| compound | space group | method | specific surface energy [J/m^2] |
|---|---|---|---|
| As₇CuIn₃₂P₂₄(111) surface | #35 | r²SCAN+rVV10 | 0.78 |